First-principles data

HSE06//r2SCAN+rVV10 predicts that O-covered 4H-SiC(11-20) (bare starting surface, 7.5 O nm⁻²) (1.07 nm² cell) (remark: a rebuilt layer, which a real surface needn't reach; r2SCAN+rVV10 missed its lab check on level shifts) has a shift of the vacuum level from the unmodified surface, relative to the potential deep in the slab of 0.59 eV.
HSE06//r2SCAN+rVV10 predicts that silicon (111) surface, initially bare with a (2×2) adatom and rest-atom structure, with 5.2 × 10¹⁴ I atoms/cm² adsorbed (1.53 nm² cell) (remark: a rebuilt layer, which a real surface needn't reach; r2SCAN+rVV10 missed its lab check on level shifts) has a shift of the vacuum level from the unmodified surface, relative to the potential deep in the slab of 0.34 eV.